* Sc5Co in C2/m: DFT-PBEsol density of electronic states g(E) within roughly 0.2 eV on either side of the Fermi level 1.303 states/eV per atom, G_VRH 35.79 GPa, VRH-averaged elastic modulus E 90.87 GPa, Poisson's ratio (Hill) 0.270, longitudinal wave speed cL in a polycrystal 5.458 km s⁻¹, polycrystalline transverse sound velocity 3.066 km s⁻¹
* TiAuCuIn in F-43m: EV93 density of electronic states g(E) within roughly 0.2 eV on either side of the Fermi level 0.556 states/eV per atom, average Fermi velocity 3.774 10⁵ m/s
* tetragonal Rh4Co5 in I4/mmm, #139: HISS density of electronic states g(E) within roughly 0.2 eV on either side of the Fermi level 0.332 states/eV per atom, DOS spin polarization near EF -47.11 %, maximum atom-resolved spin moment 2.140 μB
* trigonal Ru3CuAl2 in P-3m1, #164, (10-10) surface plane, slab thickness = 7.3 Å: DFT-PBEsol density of electronic states g(E) within roughly 0.2 eV on either side of the Fermi level 0.736 states/eV per atom
* Fe (iron), (0001) surface slab, around 8 Å in thickness: LDA+SOC density of electronic states g(E) within roughly 0.2 eV on either side of the Fermi level 1.614 states/eV per atom, maximum atom-resolved spin moment 0.789 μB, magnitude of the largest atomic orbital magnetic moment 0.022 μB
* Ni4Zn3Ge in I4/mmm: HISS density of electronic states g(E) within roughly 0.2 eV on either side of the Fermi level 0.351 states/eV per atom
* hexagonal Cu3Sn in P63/mmc, #194, (11-20) surface plane, slab thickness = 5.5 Å: DFT-r2SCAN density of electronic states g(E) within roughly 0.2 eV on either side of the Fermi level 0.338 states/eV per atom
* RuPtP, (110) surface slab, thickness ~8 Å, Ni replacing the outermost Pt atoms: DFT-HSE06 density of electronic states g(E) within roughly 0.2 eV on either side of the Fermi level 0.408 states/eV per atom
* tetragonal Cu8Sn in I4/mmm, #139, (001) surface plane, slab thickness = 5.6 Å: DFT-r2SCAN density of electronic states g(E) within roughly 0.2 eV on either side of the Fermi level 0.358 states/eV per atom
* Hf2AlB6, (10-10) surface slab, approximately 9 Å in thickness, {11-20}-oriented in the parent hexagonal frame, niobium in place of the outermost hafnium: DFT-HSE06 density of electronic states g(E) within roughly 0.2 eV on either side of the Fermi level 0.250 states/eV per atom
* rhombohedral Ca2LaAg2Ge2 in R-3m, #166, (11-20) surface plane, slab thickness = 6.8 Å: DFT-PBEsol density of electronic states g(E) within roughly 0.2 eV on either side of the Fermi level 0.572 states/eV per atom
* cubic Cs2TaBr6 in Fm-3m, #225, (110) surface plane, slab thickness = 3.8 Å: DFT-HSE06 (remark: doubtful: the cells may be in different spin or electronic states, so their differences needn't come from the stated change) density of electronic states g(E) within roughly 0.2 eV on either side of the Fermi level 0.610 states/eV per atom
* NbIr, (101) surface slab, thickness ~9 Å, V replacing the outermost Nb atoms: DFT-r2SCAN density of electronic states g(E) within roughly 0.2 eV on either side of the Fermi level 0.791 states/eV per atom, DOS spin polarization near EF 4.81 %, maximum atom-resolved spin moment 1.711 μB
* monoclinic Ti6RhNi5 in C2/m, #12, (100) surface plane, slab thickness = 6.4 Å: DFT-PBEsol density of electronic states g(E) within roughly 0.2 eV on either side of the Fermi level 1.260 states/eV per atom
* AgCrTe2 in R-3m: DFT-PBEsol density of electronic states g(E) within roughly 0.2 eV on either side of the Fermi level 0.184 states/eV per atom, average Fermi velocity 3.212 10⁵ m/s, DOS spin polarization near EF 56.71 %, maximum atom-resolved spin moment 3.015 μB
* tetragonal Sc4ZrZn in P4/mmm, #123: DFT-r2SCAN density of electronic states g(E) within roughly 0.2 eV on either side of the Fermi level 1.148 states/eV per atom
* orthorhombic Ta6RhPt5 in Immm, #71, (001) surface plane, slab thickness = 11.8 Å: DFT-r2SCAN density of electronic states g(E) within roughly 0.2 eV on either side of the Fermi level 0.797 states/eV per atom
* Pd4Te in Fdd2: vdW-DF-cx density of electronic states g(E) within roughly 0.2 eV on either side of the Fermi level 0.663 states/eV per atom
* YTe2, (100) surface slab, thickness ~11 Å, Se replacing the outermost Te atoms: DFT-r2SCAN (remark: doubtful) density of electronic states g(E) within roughly 0.2 eV on either side of the Fermi level 0.375 states/eV per atom
* cubic ZrPtPdIn in F-43m, #216, (110) surface plane, slab thickness = 6.9 Å: DFT-HSE06 density of electronic states g(E) within roughly 0.2 eV on either side of the Fermi level 0.380 states/eV per atom
* BaPdNiGa in R3m: DFT-HSE06 density of electronic states g(E) within roughly 0.2 eV on either side of the Fermi level 0.423 states/eV per atom, average Fermi velocity 5.347 10⁵ m/s
* tetragonal IrAuSn4 in P4/mmm, #123, (101) surface plane, slab thickness = 3.8 Å: r2SCAN+SOC (remark: doubtful) density of electronic states g(E) within roughly 0.2 eV on either side of the Fermi level 0.735 states/eV per atom
* cubic AuNiSb in F-43m, #216: DFT-PBEsol density of electronic states g(E) within roughly 0.2 eV on either side of the Fermi level 0.536 states/eV per atom, average Fermi velocity 7.380 10⁵ m/s, G_VRH 21.48 GPa, VRH-averaged elastic modulus E 61.01 GPa, elastic stiffness coefficient c11 160.9 GPa, elastic stiffness coefficient c12 111.2 GPa
* Zr2InAl in I-4m2, (100) surface, 4.1 Å film: BLYP density of electronic states g(E) within roughly 0.2 eV on either side of the Fermi level 0.825 states/eV per atom